* bare (10-10) face of GaN, Ga atom (bonded to 3 C, and to N of the surface) of intact adsorbed GaMe3, coverage 1.01 × 10¹⁴ cm⁻²: PBEsol ΔSCF on r2SCAN+rVV10 geometries (remark: its lab check passed, but had no case like this; at best metastable, as a reacted form is lower) Ga 2p3/2 relative binding energy (substrate line set to zero) -0.68 eV
* bare Si0.5Ge0.5(100), with buckled dimers (p(2×2)), Ga atom (in C2H6Ga; bonded to 2 C, and to Ge of the surface) of reacted GaMe3 (split into C2H6Ga (on Ge) and CH3 (on Si)), coverage 0.82 per nm²: HSE06 ΔSCF on r2SCAN+rVV10 geometries (remark: not checked against measurements; one random arrangement of the alloy; other products may be lower) Ga 2p3/2 binding energy minus that of Ga bonded to 3 C in gaseous trimethylgallium -1.10 eV